low-density non-crystalline InGaZnO4 (mass density 5.24 g/cm³), H atom (of a hydroxyl; nearest O at 0.972 and 2.15 Å; its O has In at 2.22 Å (which has 5 O), In at 2.23 Å (6 O), In at 2.41 Å (3 O)) at interstitial H (charge -1; as a hydroxyl; nearest metals In at 2.5 Å, In at 2.7 Å, Zn at 2.8 Å, In at 2.8 Å and In at 3.1 Å); HSE06 on r2SCAN geometries (remark: such values missed their lab check, which had only other elements; a learned potential made the glass; metals trap two of the electrons, and in HSE06 such forms are almost never as stable as charge +1; includes a lasting rearrangement of the glass); quadrupolar coupling C_Q(²H) 0.284 MHz; electric-field-gradient (EFG) asymmetry η 0.04